{"formula": "BaZn2", "sg": "C2/m", "xc": "r2SCAN", "nearest-neighbour spacing d(Zn–Zn) [Å]": 2.48, "nearest-neighbour Ba–Zn distance [Å]": 3.46}
{"formula": "tetragonal Ge2 Pd2 Y1", "sg": "P4/nmm", "xc": "r2SCAN", "nearest-neighbour Pd–Ge distance [Å]": 2.42, "nearest-neighbour Y–Ge distance [Å]": 3.21}
{"formula": "Sr3Y3MgSe8", "sg": "R-3m", "xc": "r2SCAN+rVV10", "nearest-neighbour Mg–Se distance [Å]": 2.82, "nearest-neighbour Y–Se distance [Å]": 2.87, "nearest-neighbour Sr–Se distance [Å]": 3.04}
{"formula": "TaOF3", "sg": "P42/mnm", "xc": "r2SCAN+rVV10", "nearest-neighbour Ta–F distance [Å]": 1.84, "nearest-neighbour Ta–O distance [Å]": 1.91}